Simulation summary

## non-crystalline In–Ga–Zn oxide with [In]:[Ga]:[Zn] = 1:4:1, O atom (bonded to 1 In and 2 Ga; 3.18 Å from the defect) at interstitial H (charge +1; as a hydroxyl; nearest metals Ga at 2.5 Å, Ga at 2.6 Å, Ga at 2.6 Å, Ga at 3.1 Å and Ga at 3.2 Å)
r2SCAN results
remark: not checked against measurements; a learned potential made the glass; without the cell's charged background, about 0.2 eV higher per unit of positive charge; with the core hole its sign may differ
initial-state contribution to the O 1s binding energy shift from the average over O atoms in the defect-free film: -0.46 eV
initial-state O 1s core-level binding energy shift relative to the same atom in the defect-free structure: 0.04 eV

## amorphous In-Ga-Zn oxide (In:Ga:Zn = 5:1:3), O atom (bonded to 1 Ga and 3 Zn; 2.84 Å from the defect) at an O vacancy (charge +2; the missing O was bonded to 2 In and 2 Zn; nearest metals In at 2.1 Å, Zn at 2.4 Å, In at 2.5 Å, Zn at 2.7 Å and Zn at 2.9 Å)
r2SCAN results
remark: not checked against measurements; a learned potential made the glass; includes a lasting rearrangement of the glass; without the cell's charged background, about 0.2 eV higher per unit of positive charge; with the core hole its sign may differ
initial-state contribution to the O 1s binding energy shift from the average over O atoms in the defect-free film: -0.22 eV
initial-state O 1s core-level binding energy shift relative to the same atom in the defect-free structure: -0.23 eV

## a-In-Ga-O (cation ratio In:Ga = 1:2), O atom (bonded to 1 In and 2 Ga; 2.43 Å from the defect) at interstitial H (charge +1; as a hydroxyl; nearest metals Ga at 2.3 Å, Ga at 2.4 Å, In at 2.5 Å, Ga at 3.0 Å and In at 3.0 Å)
r2SCAN results
remark: not checked against measurements; a learned potential made the glass; without the cell's charged background, about 0.2 eV higher per unit of positive charge; with the core hole its sign may differ
initial-state contribution to the O 1s binding energy shift from the average over O atoms in the defect-free film: -0.70 eV
initial-state O 1s core-level binding energy shift relative to the same atom in the defect-free structure: -0.21 eV

## Ga2O3 in the amorphous phase, O atom (bonded to 3 Ga; 2.63 Å from the defect) at an O vacancy (charge +2; the missing O was bonded to 3 Ga; nearest metals Ga at 2.3 Å, Ga at 2.3 Å, Ga at 2.5 Å, Ga at 3.1 Å and Ga at 3.1 Å)
r2SCAN results
remark: not checked against measurements; a learned potential made the glass; without the cell's charged background, about 0.2 eV higher per unit of positive charge; with the core hole its sign may differ
initial-state contribution to the O 1s binding energy shift from the average over O atoms in the defect-free film: 0.48 eV
initial-state O 1s core-level binding energy shift relative to the same atom in the defect-free structure: 0.72 eV

## a-In-Ga-O (cation ratio In:Ga = 2:1), O atom (bonded to 2 In and 2 Ga; to 1 In and 2 Ga without the defect; 2.46 Å from the defect) at interstitial H (charge -1; as a hydroxyl; nearest metals Ga at 2.3 Å, Ga at 2.4 Å, In at 2.6 Å, In at 2.8 Å and Ga at 3.0 Å)
r2SCAN results
remark: not checked against measurements; a learned potential made the glass; it may ionize in a larger cell; metals trap two of the electrons, and in HSE06 such forms are almost never as stable as charge +1; includes a lasting rearrangement of the glass; without the cell's charged background, about 0.2 eV higher per unit of positive charge; with the core hole its sign may differ
initial-state contribution to the O 1s binding energy shift from the average over O atoms in the defect-free film: 0.15 eV
initial-state O 1s core-level binding energy shift relative to the same atom in the defect-free structure: 0.01 eV

## a-Ga-Zn-O (cation ratio Ga:Zn = 5:1), O atom (bonded to 3 Ga; 3.93 Å from the defect) at an O vacancy holding one H (charge +1; as H on metal; the missing O was bonded to 3 Ga; nearest metals Ga at 1.9 Å, Ga at 2.0 Å, Ga at 2.1 Å, Ga at 3.0 Å and Ga at 3.5 Å)
r2SCAN results
remark: not checked against measurements; a learned potential made the glass; without the cell's charged background, about 0.2 eV higher per unit of positive charge; with the core hole its sign may differ
initial-state contribution to the O 1s binding energy shift from the average over O atoms in the defect-free film: -0.01 eV
initial-state O 1s core-level binding energy shift relative to the same atom in the defect-free structure: 0.28 eV

## a-Ga-Zn-O (cation ratio Ga:Zn = 1:1), O atom (bonded to 1 Ga and 2 Zn; 2.71 Å from the defect) at an O vacancy with one H 2.2 Å away (charge -1; as H on metal; the missing O was bonded to 2 Ga and 2 Zn; the metals nearest to the vacant site are Ga at 1.4 Å, Ga at 1.6 Å, Zn at 2.1 Å, Zn at 2.6 Å and Zn at 2.7 Å)
r2SCAN results
remark: not checked against measurements; a learned potential made the glass; metals trap two of the electrons; without the cell's charged background, about 0.2 eV higher per unit of positive charge; with the core hole its sign may differ
initial-state contribution to the O 1s binding energy shift from the average over O atoms in the defect-free film: -0.33 eV
initial-state O 1s core-level binding energy shift relative to the same atom in the defect-free structure: -0.08 eV

## amorphous In-Ga-Zn oxide (In:Ga:Zn = 3:2:1), O atom (bonded to 2 In and 1 Ga; 2.77 Å from the defect) at interstitial H (charge -1; as a hydroxyl; nearest metals Ga at 2.3 Å, Ga at 2.6 Å, Zn at 2.6 Å, Ga at 2.7 Å and In at 2.9 Å)
r2SCAN results
remark: not checked against measurements; a learned potential made the glass; it may ionize in a larger cell; metals trap two of the electrons, and in HSE06 such forms are almost never as stable as charge +1; without the cell's charged background, about 0.2 eV higher per unit of positive charge; with the core hole its sign may differ
initial-state contribution to the O 1s binding energy shift from the average over O atoms in the defect-free film: 0.45 eV
initial-state O 1s core-level binding energy shift relative to the same atom in the defect-free structure: 0.10 eV

## amorphous In-Ga-Zn oxide (In:Ga:Zn = 2:1:3), O atom (bonded to 1 Ga and 3 Zn; 2.15 Å from the defect) at an O vacancy (charge +2; the missing O was bonded to 2 Ga and 1 Zn; nearest metals Ga at 1.4 Å, Zn at 2.2 Å, Ga at 2.5 Å, Zn at 2.7 Å and Zn at 2.8 Å)
r2SCAN results
remark: not checked against measurements; a learned potential made the glass; includes a lasting rearrangement of the glass; without the cell's charged background, about 0.2 eV higher per unit of positive charge; with the core hole its sign may differ
initial-state contribution to the O 1s binding energy shift from the average over O atoms in the defect-free film: 0.25 eV
initial-state O 1s core-level binding energy shift relative to the same atom in the defect-free structure: 0.07 eV

## non-crystalline In–Ga–Zn oxide with [In]:[Ga]:[Zn] = 1:3:2, O atom (bonded to 3 Ga; 3.02 Å from the defect) at interstitial H (charge -1; as a hydroxyl; nearest metals Zn at 2.7 Å, Ga at 2.7 Å, Ga at 2.9 Å, In at 2.9 Å and Ga at 3.2 Å)
r2SCAN results
remark: not checked against measurements; a learned potential made the glass; metals trap two of the electrons, and in HSE06 such forms are almost never as stable as charge +1; without the cell's charged background, about 0.2 eV higher per unit of positive charge; with the core hole its sign may differ
initial-state contribution to the O 1s binding energy shift from the average over O atoms in the defect-free film: 0.33 eV
initial-state O 1s core-level binding energy shift relative to the same atom in the defect-free structure: -0.41 eV

## a-In-Zn-O (cation ratio In:Zn = 2:1), O atom (bonded to 4 In; 3.34 Å from the defect) at interstitial H (charge -1; as a hydroxyl; nearest metals Zn at 2.4 Å, In at 2.8 Å, In at 2.9 Å, In at 3.0 Å and In at 3.1 Å)
r2SCAN results
remark: not checked against measurements; a learned potential made the glass; metals trap two of the electrons, and in HSE06 such forms are almost never as stable as charge +1; without the cell's charged background, about 0.2 eV higher per unit of positive charge; with the core hole its sign may differ
initial-state contribution to the O 1s binding energy shift from the average over O atoms in the defect-free film: -0.01 eV
initial-state O 1s core-level binding energy shift relative to the same atom in the defect-free structure: -0.08 eV

## non-crystalline In–Ga–Zn oxide with [In]:[Ga]:[Zn] = 5:1:6, O atom (bonded to 2 In and 2 Zn; 2.88 Å from the defect) at an O vacancy with one H 2.6 Å away (charge -1; as H on metal; the missing O was bonded to 2 In and 2 Zn; the metals nearest to the vacant site are In at 1.6 Å, In at 1.9 Å, Zn at 2.6 Å, Zn at 2.7 Å and Zn at 2.9 Å)
r2SCAN results
remark: not checked against measurements; a learned potential made the glass; it may ionize in a larger cell; metals trap two of the electrons, and in HSE06 such forms are almost never as stable as charge +1; without the cell's charged background, about 0.2 eV higher per unit of positive charge; with the core hole its sign may differ
initial-state contribution to the O 1s binding energy shift from the average over O atoms in the defect-free film: 0.31 eV
initial-state O 1s core-level binding energy shift relative to the same atom in the defect-free structure: -0.10 eV

## non-crystalline In–Ga–Zn oxide with [In]:[Ga]:[Zn] = 2:1:2, O atom (of a hydroxyl; neighbours Zn at 1.92 Å (which has 4 O), In at 2.46 Å (4 O), In at 2.59 Å (6 O); H at 0.992 Å; 0.99 Å from the defect) at interstitial H (charge -1; as a hydroxyl; nearest metals Zn at 2.5 Å, In at 2.8 Å, In at 3.0 Å, In at 3.1 Å and Zn at 3.2 Å)
r2SCAN results
remark: not checked against measurements; a learned potential made the glass; metals trap two of the electrons, and in HSE06 such forms are almost never as stable as charge +1; without the cell's charged background, about 0.2 eV higher per unit of positive charge; with the core hole its sign may differ
initial-state contribution to the O 1s binding energy shift from the average over O atoms in the defect-free film: 0.01 eV
initial-state O 1s core-level binding energy shift relative to the same atom in the defect-free structure: -0.51 eV

## InGaZnO4 in the amorphous phase, O atom (bonded to 1 In, 1 Ga and 2 Zn; 2.88 Å from the defect) at an O vacancy holding one H (charge -1; as H on metal; the missing O was bonded to 1 In, 2 Ga and 1 Zn; nearest metals Zn at 1.9 Å, Ga at 1.9 Å, In at 2.5 Å, Ga at 2.9 Å and Ga at 3.1 Å)
r2SCAN results
remark: not checked against measurements; a learned potential made the glass; it may ionize in a larger cell; metals trap two of the electrons, and in HSE06 such forms are almost never as stable as charge +1; includes a lasting rearrangement of the glass; without the cell's charged background, about 0.2 eV higher per unit of positive charge; with the core hole its sign may differ
initial-state contribution to the O 1s binding energy shift from the average over O atoms in the defect-free film: 0.80 eV
initial-state O 1s core-level binding energy shift relative to the same atom in the defect-free structure: 0.21 eV

## a-In-Zn-O (cation ratio In:Zn = 1:2), O atom (bonded to 4 Zn; 3.85 Å from the defect) at interstitial H (charge -1; as H on metal; nearest metals Zn at 1.8 Å, In at 2.0 Å, Zn at 2.8 Å, Zn at 3.0 Å and In at 3.0 Å)
r2SCAN results
remark: not checked against measurements; a learned potential made the glass; usually not the lowest form at this charge; without the cell's charged background, about 0.2 eV higher per unit of positive charge; with the core hole its sign may differ
initial-state contribution to the O 1s binding energy shift from the average over O atoms in the defect-free film: 0.21 eV
initial-state O 1s core-level binding energy shift relative to the same atom in the defect-free structure: 0.03 eV

## a-In-Zn-O (cation ratio In:Zn = 5:1), O atom (bonded to 4 In; 3.95 Å from the defect) at an O vacancy holding two H (charge +2; as one H on metal and a hydroxyl; the missing O was bonded to 3 In; nearest metals In at 1.9 Å, In at 2.2 Å, In at 2.7 Å, In at 3.1 Å and In at 3.3 Å)
r2SCAN results
remark: not checked against measurements; a learned potential made the glass; without the cell's charged background, about 0.2 eV higher per unit of positive charge; with the core hole its sign may differ
initial-state contribution to the O 1s binding energy shift from the average over O atoms in the defect-free film: 0.18 eV
initial-state O 1s core-level binding energy shift relative to the same atom in the defect-free structure: 0.23 eV